## ZrZn2Al [P4/mmm], Cd substituting for Al, 25% Cd
GGA-PBEsol results
density of states within about 0.4 eV of the Fermi level: 0.413 states/eV per atom

## Ge1 Si1 Ti2 [C2/m], As_Si, 14.3% As
GGA-PBEsol results
density of states within about 0.4 eV of the Fermi level: 0.640 states/eV per atom

## Nb1 S2 Se2 W1 [P-6m2], Ta_Nb, 1 in 4
DFT-LDA results
density of states within about 0.4 eV of the Fermi level: 0.391 states/eV per atom

## Mo2 Re1 S8 W1 [Pmm2]
GFN1-xTB (tight binding) results
remark: doubtful: it relaxed to a cell whose proportions differ from the given one's by over 8%
density of states within about 0.4 eV of the Fermi level: 0.216 states/eV per atom

## Co1 Ni1 Si4 [R-3m], neutral V_Ni, 24-atom cell
GGA-PBE results
density of states within about 0.4 eV of the Fermi level: 0.281 states/eV per atom

## Cu3 Ru1 [Pm-3m]
DFT-LDA results
density of states within about 0.4 eV of the Fermi level: 1.008 states/eV per atom

## Fe1 Pt1 [C2/m], neutral V_Pt, 32-atom cell
r²SCAN results
density of states within about 0.4 eV of the Fermi level: 0.809 states/eV per atom
spin polarisation near the Fermi level: -60.65 %
net spin moment of the cell: 53.94 μB
largest spin moment on one atom: 3.229 μB

## C1 Ge1 Si4 [P3m1]
optB88-vdW results
density of states within about 0.4 eV of the Fermi level: 0.062 states/eV per atom

## molybdenum ditelluride, neutral Mo_Te (site 1 of 2) in a sheet, 36-atom cell
DFT-LDA results
density of states within about 0.4 eV of the Fermi level: 0.345 states/eV per atom

## Ge1 Si3 Sn2 [Imm2]
GGA-PBEsol results
density of states within about 0.4 eV of the Fermi level: 0.130 states/eV per atom

## Mo2 Nb1 Se8 W1 [Pmm2], Sb_Se (site 1 of 4), 1 in 16
r²SCAN results
density of states within about 0.4 eV of the Fermi level: 0.270 states/eV per atom

## C4 Mo1 Si3 [P3m1], Sb_Si (site 3 of 3), 1 in 12
r²SCAN results
density of states within about 0.4 eV of the Fermi level: 0.307 states/eV per atom